transition-state theory on r2SCAN+rVV10 predicts that the reaction [CHO2]* + MoCl5 → Cl* + [CHO2]MoCl4 at a full inhibitor layer of HCOOH (bound by HCOOH + OH* → CHO2* + H2O; 4.1 per nm²), less one molecule per cell, on amorphous SiO2 with 4.1 OH/nm² (1.45 nm² surface unit cell, gas-phase pressure of 10 Pa) (remark: not checked against measurements; a higher saddle may lie on the way; an unconfirmed saddle; one patch of a glass that a learned potential made; the separated products may be too high; the slab has a lower form; with estimated vibrations) has a log10 of the net rate per site in s⁻¹, ignoring competing reactions (250 °C) of -4.3, a log10 of the net rate per site in s⁻¹, ignoring competing reactions (400 °C) of -3.7 and a log10 of the net rate per site in s⁻¹, ignoring competing reactions (550 °C) of -3.3. transition-state theory on rev-vdW-DF2//r2SCAN+rVV10 predicts that the reaction HfCl4 → HfCl3* + Cl* at a full inhibitor layer of trimethylamine (bound by NMe3 → C3H8N* + ½ H2; 3.4 per nm²) on bare W(110) (1.48 nm² cell, gas at 10 Pa) (remark: not checked against measurements; from a constrained structure, not a true saddle; the inhibitors move aside, over an unknown barrier; the product can fall back, so it assumes a further step that takes 1 s; the top may be a constrained point on the way into the layer; with estimated vibrations) has a log10 of the net rate per site in s⁻¹, ignoring competing reactions (150 °C) of -5.5, a log10 of the net rate per site in s⁻¹, ignoring competing reactions (250 °C) of -7.1 and a log10 of the net rate per site in s⁻¹, ignoring competing reactions (350 °C) of -8.2. transition-state theory on optB88-vdW//r2SCAN+rVV10 predicts that the reaction [C7H5O]* + HfCp(NMe2)3 → NMe2* + [C7H5O]Hf(C5H5)(NMe2)2* (HfCp(NMe2)3 = (cyclopentadienyl)tris(dimethylamido)hafnium) at a full inhibitor layer of benzaldehyde (bound by benzaldehyde → C7H5O* + ½ H2; 2.5 per nm²) on bare (0001) face of ruthenium (1.57 nm² surface unit cell, gas-phase pressure of 10 Pa) (remark: not checked against measurements; a higher saddle may lie on the way; a surface atom is drawn up, over an unknown barrier; from a constrained structure, not a true saddle; the product can fall back, so it assumes a further step that takes 1 s; with estimated vibrations) has a log10 of the net rate per site in s⁻¹, ignoring competing reactions (150 °C) of -25.5, a log10 of the net rate per site in s⁻¹, ignoring competing reactions (250 °C) of -24.5 and a log10 of the net rate per site in s⁻¹, ignoring competing reactions (350 °C) of -23.8. transition-state theory on r2SCAN+rVV10 gives the reaction Mo(cht)(CO)3 → Mo(cht)(CO)2* + CO (Mo(cht)(CO)3 = tricarbonyl(cycloheptatriene)molybdenum) at a full inhibitor layer of (dimethylamino)trimethylsilane (bound by SiMe3(NMe2) + H* → SiC3H9* + C2H7N; 2.7 per nm²), less one molecule per cell, on amorphous Al2O3 with 7.2 OH/nm² (1.11 nm² surface unit cell, gas-phase pressure of 10 Pa) (remark: not checked against measurements; an unconfirmed saddle; one patch of a glass that a learned potential made; the slab has a lower form; with estimated vibrations) a log10 of the net rate per site in s⁻¹, ignoring competing reactions (150 °C) of -10.4, a log10 of the net rate per site in s⁻¹, ignoring competing reactions (250 °C) of -8.9 and a log10 of the net rate per site in s⁻¹, ignoring competing reactions (350 °C) of -8.0. transition-state theory on HSE06-D3(BJ)//r2SCAN+rVV10 gives the reaction N-H* + SiH3Cl → N-SiH2Cl* + H2 on a-Si3N4 with 4.3 NH2/nm² and 4.3 NH/nm² (1.16 nm² surface unit cell, gas-phase pressure of 10 Pa) (remark: r2SCAN+rVV10 missed its lab check on sticking probabilities; its edge-sharing tetrahedra may be unusually reactive; one patch of a glass that a learned potential made; other bonds change too; the slab has a lower form; with estimated vibrations) a log10 of the net rate per site in s⁻¹, ignoring competing reactions (150 °C) of -6.5, a log10 of the net rate per site in s⁻¹, ignoring competing reactions (250 °C) of -5.2, a log10 of the net rate per site in s⁻¹, ignoring competing reactions (350 °C) of -4.3 and a log10 of the net rate per site in s⁻¹, ignoring competing reactions (450 °C) of -3.7. transition-state theory on optB88-vdW//r2SCAN+rVV10 gives the reaction [C2H5O]* + Mo(PhEt)2 → [C2H5O]Mo(PhEt)* + PhEt (Mo(PhEt)2 = bis(ethylbenzene)molybdenum) at a full inhibitor layer of ethanol (bound by EtOH → C2H5O* + ½ H2; 6.7 per nm²), less one molecule per cell, on clean TiN(100) surface (1.78 nm² surface unit cell, gas-phase pressure of 10 Pa) (remark: not checked against measurements; an unconfirmed saddle; the separated products may be too high; with estimated vibrations) a log10 of the net rate per site in s⁻¹, ignoring competing reactions (150 °C) of -18.7, a log10 of the net rate per site in s⁻¹, ignoring competing reactions (250 °C) of -15.5 and a log10 of the net rate per site in s⁻¹, ignoring competing reactions (350 °C) of -13.3. transition-state theory on optB88-vdW//r2SCAN+rVV10 gives the reaction Si-H* + Ru(EtCp)2 → Si-Ru(EtCp)* + EtCpH (Ru(EtCp)2 = bis(ethylcyclopentadienyl)ruthenium) at a full inhibitor layer of (dimethylamino)trimethylsilane (bound by SiMe3(NMe2) + H* → SiC3H9* + C2H7N; 3.4 per nm²), less one molecule per cell, on 2×1 reconstruction of Si(100) with one OH and one H coadsorbed on each dimer and OH at the same end of every dimer in a row (1.18 nm² surface unit cell, gas-phase pressure of 10 Pa) (remark: not checked against measurements; with estimated vibrations) a log10 of the net rate per site in s⁻¹, ignoring competing reactions (150 °C) of -31.2, a log10 of the net rate per site in s⁻¹, ignoring competing reactions (250 °C) of -25.8 and a log10 of the net rate per site in s⁻¹, ignoring competing reactions (350 °C) of -22.1. transition-state theory on HSE06-D3(BJ)//r2SCAN+rVV10 predicts that the reaction C3H9Si* + H2 → C3H10Si + H* at a full inhibitor layer of (dimethylamino)trimethylsilane (bound by SiMe3(NMe2) + H* → SiC3H9* + C2H7N; 3.0 per nm²) on hydroxylated m-ZrO2(-111) surface (4.5 bridging OH/nm²) (1.33 nm² surface unit cell, gas-phase pressure of 10 Pa) (remark: r2SCAN+rVV10 missed its lab check on layers' densities and losses; with estimated vibrations) has a log10 of the net rate per site in s⁻¹, ignoring competing reactions (150 °C) of -21.5, a log10 of the net rate per site in s⁻¹, ignoring competing reactions (250 °C) of -16.8, a log10 of the net rate per site in s⁻¹, ignoring competing reactions (350 °C) of -13.7 and a log10 of the net rate per site in s⁻¹, ignoring competing reactions (450 °C) of -11.4. transition-state theory on optB88-vdW//r2SCAN+rVV10 gives the reaction MoO2Cl2 → MoO2Cl* + Cl* at a full inhibitor layer of trichloro(propyl)silane (bound by Si(nPr)Cl3 → SiC3H7* + 3 Cl*; 2.0 per nm²) on bare Mo(110) (1.54 nm² cell, gas at 10 Pa) (remark: not checked against measurements; from a constrained structure, not a true saddle; the inhibitors move aside, over an unknown barrier; the product can fall back, so it assumes a further step that takes 1 s; the top may be a constrained point on the way into the layer; with estimated vibrations) a log10 of the net rate per site in s⁻¹, ignoring competing reactions (250 °C) of -3.4, a log10 of the net rate per site in s⁻¹, ignoring competing reactions (400 °C) of -5.8 and a log10 of the net rate per site in s⁻¹, ignoring competing reactions (550 °C) of -7.3. transition-state theory on r2SCAN+rVV10 predicts that the reaction butanal → C4H7O* + H* (by C-H scission) on clean C54-TiSi2(001) surface (1.57 nm² surface unit cell, gas-phase pressure of 10 Pa) (remark: this method missed its lab check on sticking probabilities; assumes that the H is carried off; other bonds change too; the adsorbed molecule has a nearly broken bond; the slab has a lower form) has a log10 of the net rate per site in s⁻¹, ignoring competing reactions (150 °C) of 4.1, a log10 of the net rate per site in s⁻¹, ignoring competing reactions (250 °C) of 4.4, a log10 of the net rate per site in s⁻¹, ignoring competing reactions (350 °C) of 4.4 and a log10 of the net rate per site in s⁻¹, ignoring competing reactions (450 °C) of 4.4. transition-state theory on HSE06-D3(BJ)//r2SCAN+rVV10 gives the reaction O-H* + HfCl4 → O-HfCl3* + HCl at a full inhibitor layer of aniline (bound by aniline + OH* → C6H6N* + H2O; 4.2 per nm²) on Cu2O(100) slab with 5.6 bridge-bonded OH per nm² (native Cu oxide model) (1.43 nm² surface unit cell, gas-phase pressure of 10 Pa) (remark: not checked against measurements; with estimated vibrations) a log10 of the net rate per site in s⁻¹, ignoring competing reactions (150 °C) of -15.6, a log10 of the net rate per site in s⁻¹, ignoring competing reactions (250 °C) of -12.6 and a log10 of the net rate per site in s⁻¹, ignoring competing reactions (350 °C) of -10.6. transition-state theory on ωB97M-V//r2SCAN+rVV10 gives the reaction C4H9S* + H2O → BuSH + OH* at a full inhibitor layer of butanethiol (bound by BuSH + OH* → C4H9S* + H2O; 3.3 per nm²) on amorphous HfO2 with 6.7 OH/nm² (1.19 nm² surface unit cell, gas-phase pressure of 10 Pa) (remark: r2SCAN+rVV10 missed its lab check on layers' densities and losses; an upper limit; from a constrained structure, not a true saddle; one patch of a glass that a learned potential made; with estimated vibrations) a log10 of the net rate per site in s⁻¹, ignoring competing reactions (150 °C) of -1.2, a log10 of the net rate per site in s⁻¹, ignoring competing reactions (250 °C) of -0.3, a log10 of the net rate per site in s⁻¹, ignoring competing reactions (350 °C) of 0.3 and a log10 of the net rate per site in s⁻¹, ignoring competing reactions (450 °C) of 0.7. transition-state theory on optB88-vdW//r2SCAN+rVV10 gives the reaction AcOH → C2H3O2* + H* (AcOH = acetic acid) on AlN(0001) with 3/4 ML NH2 and 1/4 ML NH3 on the top-layer Al atoms (1.00 nm² surface unit cell, gas-phase pressure of 10 Pa) (remark: r2SCAN+rVV10 missed its lab check on sticking probabilities; the polar slab has an unscreened field; the product can fall back, so it assumes a further step that takes 1 s) a log10 of the net rate per site in s⁻¹, ignoring competing reactions (150 °C) of -3.8, a log10 of the net rate per site in s⁻¹, ignoring competing reactions (250 °C) of -5.5, a log10 of the net rate per site in s⁻¹, ignoring competing reactions (350 °C) of -6.7 and a log10 of the net rate per site in s⁻¹, ignoring competing reactions (450 °C) of -7.6. transition-state theory on HSE06-D3(BJ)//r2SCAN+rVV10 gives the reaction Ru(tmm)(CO)3 → Ru(tmm)(CO)2* + CO (Ru(tmm)(CO)3 = tricarbonyl(trimethylenemethane)ruthenium) at a full inhibitor layer of butanethiol (bound by BuSH + OH* → C4H9S* + H2O; 5.2 per nm²) on amorphous InGaZnO4 with 6.9 OH/nm² (1.16 nm² surface unit cell, gas-phase pressure of 10 Pa) (remark: not checked against measurements; from a constrained structure, not a true saddle; one patch of a glass that a learned potential made; the final products' energy is unknown; the slab has a lower form; with estimated vibrations) a log10 of the net rate per site in s⁻¹, ignoring competing reactions (150 °C) of -68.4, a log10 of the net rate per site in s⁻¹, ignoring competing reactions (250 °C) of -55.4 and a log10 of the net rate per site in s⁻¹, ignoring competing reactions (350 °C) of -46.6. transition-state theory on rev-vdW-DF2//r2SCAN+rVV10 gives the reaction MoF6 → MoF5* + F* (with one of the surface's OH pulled off it and onto the Mo, so that the unit has no bond to the surface) on amorphous MoO3 with 4.1 OH per nm² (a model of molybdenum's native oxide) (1.46 nm² cell, gas at 10 Pa) (remark: this method missed its lab check on sticking probabilities; a product has no bond to the surface, and might desorb; from a constrained structure, not a true saddle; one patch of a glass that a learned potential made; the product can fall back, so it assumes a further step that takes 1 s; with estimated vibrations) a log10 of the net rate per site in s⁻¹, ignoring competing reactions (150 °C) of -7.7, a log10 of the net rate per site in s⁻¹, ignoring competing reactions (250 °C) of -8.6, a log10 of the net rate per site in s⁻¹, ignoring competing reactions (350 °C) of -9.2 and a log10 of the net rate per site in s⁻¹, ignoring competing reactions (450 °C) of -9.6. transition-state theory on ωB97M-V//r2SCAN+rVV10 predicts that the reaction O-H* + MoO2Cl2 → O-MoO2Cl* + HCl at a full inhibitor layer of trimethoxy(propyl)silane (bound by Si(nPr)(OMe)3 + H* → SiC5H13O2* + CH4O; 1.6 per nm²), less one molecule per cell, on amorphous Ta2O5 with 4.7 OH/nm² (1.27 nm² surface unit cell, gas-phase pressure of 10 Pa) (remark: not checked against measurements; an unconfirmed saddle; one patch of a glass that a learned potential made; the slab has a lower form; with estimated vibrations) has a log10 of the net rate per site in s⁻¹, ignoring competing reactions (250 °C) of 3.7, a log10 of the net rate per site in s⁻¹, ignoring competing reactions (400 °C) of 3.1 and a log10 of the net rate per site in s⁻¹, ignoring competing reactions (550 °C) of 2.6. transition-state theory on r2SCAN+rVV10 gives the reaction Ta(NMe2)5 → C10H29N5Ta* + H* (by C-H scission; Ta(NMe2)5 = pentakis(dimethylamido)tantalum) at a full inhibitor layer of acetic acid (bound by AcOH → C2H3O2* + ½ H2; 6.7 per nm²) on bare Cu(111) (1.48 nm² cell, gas at 10 Pa) (remark: not checked against measurements; a higher saddle may lie on the way; a product has no bond to the surface, and might desorb; assumes that the H is carried off; the inhibitors move aside, over an unknown barrier; with estimated vibrations) a log10 of the net rate per site in s⁻¹, ignoring competing reactions (150 °C) of -25.8, a log10 of the net rate per site in s⁻¹, ignoring competing reactions (250 °C) of -21.3 and a log10 of the net rate per site in s⁻¹, ignoring competing reactions (350 °C) of -18.1. transition-state theory on optB88-vdW//r2SCAN+rVV10 gives the reaction [C6H5N]H* + Ti(NMe2)4 → [C6H5N]Ti(NMe2)3* + HNMe2 (Ti(NMe2)4 = tetrakis(dimethylamido)titanium) at a full inhibitor layer of aniline (bound by aniline + OH* → C6H6N* + H2O; 2.7 per nm²) on amorphous TiO2 with 4.1 OH/nm² (1.46 nm² surface unit cell, gas-phase pressure of 10 Pa) (remark: not checked against measurements; one patch of a glass that a learned potential made; with estimated vibrations) a log10 of the net rate per site in s⁻¹, ignoring competing reactions (150 °C) of -5.9, a log10 of the net rate per site in s⁻¹, ignoring competing reactions (250 °C) of -4.2 and a log10 of the net rate per site in s⁻¹, ignoring competing reactions (350 °C) of -4.6. transition-state theory on optB88-vdW//r2SCAN+rVV10 predicts that the reaction O-H* + HfCl4 → O-HfCl3* + HCl at a full inhibitor layer of acetylacetone (enol) (bound by Hacac + OH* → C5H7O2* + H2O; 2.5 per nm²), less one molecule per cell, on native-oxide model for ruthenium consisting of a disordered RuO2 layer on Ru(0001) with 3.8 OH per square nanometre (1.57 nm² surface unit cell, gas-phase pressure of 10 Pa) (remark: not checked against measurements; an unconfirmed saddle; its electronic state is in doubt; one patch of a glass that a learned potential made; with estimated vibrations) has a log10 of the net rate per site in s⁻¹, ignoring competing reactions (150 °C) of 4.2, a log10 of the net rate per site in s⁻¹, ignoring competing reactions (250 °C) of 4.1 and a log10 of the net rate per site in s⁻¹, ignoring competing reactions (350 °C) of 4.1. transition-state theory on rev-vdW-DF2//r2SCAN+rVV10 predicts that the reaction O-H* + HfCp(OMe)3 → O-Hf(C5H5)(OMe)2* + MeOH (HfCp(OMe)3 = (cyclopentadienyl)trimethoxohafnium) on wurtzite CoO(0001) with 5.7 bridging OH per nm² (a model of cobalt's native oxide) (1.40 nm² cell, gas at 10 Pa) (remark: this method missed its lab check on sticking probabilities; includes a rearrangement of the surface; this method nearly closes the oxide's gap) has a log10 of the net rate per site in s⁻¹, ignoring competing reactions (150 °C) of 4.1, a log10 of the net rate per site in s⁻¹, ignoring competing reactions (250 °C) of 4.1, a log10 of the net rate per site in s⁻¹, ignoring competing reactions (350 °C) of 4.1 and a log10 of the net rate per site in s⁻¹, ignoring competing reactions (450 °C) of 3.9.